TaPd2Zn, (110) film, about 8 Å thick, with Co for the outermost Pd / r²SCAN / density of states within about 0.2 eV of the Fermi energy: 0.552 states/eV per atom / spin polarization near E_F: 8.65 % / maximum local spin moment: 1.614 μB